Calculated properties

Task: estimate the PBEsol result for NiPt$_5$Fe$_4$ (space group P4/mmm).
Answer: net magnetization 1.36 μB per atom

Task: estimate the MS0 result for AuMo$_4$GeC$_2$ (space group P$\bar{6}$m2) (-2.4% uniaxial deformation along [11$\bar{2}$0]).
Answer: DOS near E$_F$ (about ±0.2 eV) 0.551 states/eV per atom